formula  space group  method  result
Cu4AlGa3O8  #164  PBEsol+U  electron effective mass m* 0.49 m_e
CaPd2Si2  #139  PBEsol  cell volume per atom 17.1 Å³/atom